Simulation summary

Task: estimate the PBEsol on HSE06 geometries result for a vacancy of Al next to a vacancy of N in wurtzite AlN (space group P63mc) (charge +1, spin 1/2, about C1 symmetry, nucleus: Al with 4 N at 1.87 to 1.90 Å, 1.87 Å from the atom with the most spin).
Answer: ²⁷Al quadrupolar coupling constant 3.66 MHz and spin-up minus spin-down electron count in the atom's Voronoi cell 0.000 electrons

Task: estimate the HSE result for an O–C defect pair (O_{i}–C_{Al}) in α-Al2O3 (space group R-3c, No. 167) (charge +2, spin 1/2, about C1 symmetry, nucleus: Al with 6 O at 1.82 to 2.00 Å, 1.92 Å from the atom with the most spin) (remark: the sign means little, as η is near 1).
Answer: ²⁷Al quadrupolar coupling constant -3.44 MHz and nuclear quadrupole coupling asymmetry η 0.95